First-principles data

crystal & space group & method & remark & energy relative to the composition-weighted average of VPt₃ and CrPt₃ in their Pm3̄m forms [meV/atom] \\
\hline
VCrPt₆ & No. 123 & SCAN+rVV10 & doubtful: it includes the strain energy of another functional's geometry & -17.93 \\